Simulation summary

Rh3Be5 (No. 65)
functional: r²SCAN
400–700 nm absorption cross section per volume of a sphere in water in the small-particle limit: 14 μm²/μm³
700–1350 nm absorption cross section per volume of a sphere in water in the small-particle limit: 4.6 μm²/μm³

TaNi2Pt (I-4m2)
functional: r²SCAN
400–700 nm absorption cross section per volume of a sphere in water in the small-particle limit: 7.4 μm²/μm³
700–1350 nm absorption cross section per volume of a sphere in water in the small-particle limit: 3.5 μm²/μm³

Co2Sc3B2N3 (I4/mmm)
functional: r²SCAN
400–700 nm absorption cross section per volume of a sphere in water in the small-particle limit: 15 μm²/μm³
700–1350 nm absorption cross section per volume of a sphere in water in the small-particle limit: 6.9 μm²/μm³

Sr2Pd4GeSb3 (No. 115)
functional: r²SCAN
400–700 nm absorption cross section per volume of a sphere in water in the small-particle limit: 33 μm²/μm³
700–1350 nm absorption cross section per volume of a sphere in water in the small-particle limit: 6.0 μm²/μm³